{"formula": "Sn2PtS4Se2", "case": "neutral V_Sn (next to 3 S and 3 Se) in a sheet, pure-element reservoirs, 27-atom supercell", "xc": "r2SCAN+SOC", "remark": "doubtful: it includes the strain energy of another functional's geometry", "defect formation enthalpy ΔH_f [eV]": 3.40}
{"formula": "NiCo2Te4", "sg": "I41/amd", "case": "neutral Ni_Co, pure-element reservoirs, 28-atom supercell", "xc": "r2SCAN", "defect formation enthalpy ΔH_f [eV]": -0.23}
{"formula": "InGa5P2As4", "sg": "Cm", "case": "neutral V_Ga (site 4 of 5), pure-element reservoirs, 36-atom supercell", "xc": "PBEsol", "remark": "doubtful", "defect formation enthalpy ΔH_f [eV]": 3.24}
{"formula": "MoMnGaC", "sg": "P63mc", "case": "neutral Mo vacancy, 32-atom cell, from the pure elements", "xc": "PBEsol", "defect formation enthalpy ΔH_f [eV]": 2.17}